First-principles data

According to HISS, Pd5Ag in #123 has a calculated energy band gap of 0.00 eV.
According to PET-MAD-S 1.6 (machine-learned potential), Sc3RuGa2Zn3 in #189 has an atomic volume of 17.1 Å^3/atom.
At the TM level, a Co-on-Li substitution in LiScHf2O6 in #146 (1/4 substitution) (remark: doubtful: it includes the strain energy of another functional's geometry) shows a substitutional energy of 3.72 eV.
According to vdW-DF, a (101)-oriented surface of Sc3RhCo2 in #123 (11.8-Å-thick slab) (remark: doubtful: it includes the strain energy of another functional's geometry) has a surface energy σ of 2.14 J/m².
According to DFT-PBEsol, a (10-11)-oriented surface of BaCa2Mg2Sn2 in #166 (13.0-Å-thick slab) has an average DOS within approximately ±0.2 eV of the Fermi level of 0.550 states/eV per atom.
At the HSEsol level, La2CSe in #166 shows a calculated energy band gap of 0.32 eV.
According to PET-MAD-S 1.6 (machine-learned potential), a S-on-Te substitution in LaAgSeTe in #14 (1/8 substitution) has a substitutional energy of -0.40 eV.
According to r²SCAN+D4+SOC, Sb5Se8 in #216 has an average DOS within approximately ±0.4 eV of the Fermi level of 0.211 states/eV per atom.
According to DFT-HSE06, a (010)-oriented surface of RuInO4 in #13 (11.4-Å-thick slab) (remark: not the ground state) has a calculated energy band gap of 1.77 eV.
According to DFT-HSE06, CaPbTi2O6 in #99 has a calculated largest eigenvalue gap in the neighborhood of the Fermi level of 3.296 eV and a calculated energy of the lowest unoccupied state relative to the highest occupied state of 3.296 eV.
At the MS2 level, V2W5C2N5 in #156 shows an average DOS within approximately ±0.4 eV of the Fermi level of 0.322 states/eV per atom.
At the MVS level, neutral interstitial Hf in ordered HfSnS1.5Se2.5 in #156 (36-atom host supercell) shows a calculated largest eigenvalue gap in the neighborhood of the Fermi level of 0.395 eV and a calculated energy of the lowest unoccupied state relative to the highest occupied state of 0.000 eV.